Calculated properties

a shorted capacitor of tetragonal (P4mm) BaTiO3 (001) between SrO-ended SrRuO3(001) electrodes (17 cation planes thick, ending in TiO2, at -2.2% biaxial strain, cubic perovskite SrRuO3 strained to fit the film, abrupt single-domain model, planes counted from the interface that the polarization points away from) was studied in r2SCAN+rVV10 (remark: not checked against measurements), where its density of states at the Fermi level in cation plane 13 equals 3.2e-05 per eV per cation, its density of states at the Fermi level in cation plane 14 equals 4.3e-06 per eV per cation, its density of states at the Fermi level in cation plane 15 equals 0.00067 per eV per cation, its density of states at the Fermi level in cation plane 16 equals 0.00074 per eV per cation and its density of states at the Fermi level in cation plane 17 equals 0.023 per eV per cation.

a TiC(001)/P4mm-BaTiO3(001)/TiC(001) capacitor under short-circuit boundary conditions (17 cation planes thick, ending in BaO, rock-salt TiC strained to fit the film, abrupt single-domain model, planes counted from the interface that the polarization points away from) was studied in r2SCAN+rVV10 (remark: not checked against measurements; the electrode is strained by up to 8.2%), where its density of states at the Fermi level in cation plane 13 equals 8.3e-05 per eV per cation, its density of states at the Fermi level in cation plane 14 equals 0.0031 per eV per cation, its density of states at the Fermi level in cation plane 15 equals 5.1e-05 per eV per cation, its density of states at the Fermi level in cation plane 16 equals 0.00075 per eV per cation and its density of states at the Fermi level in cation plane 17 equals 0.0019 per eV per cation.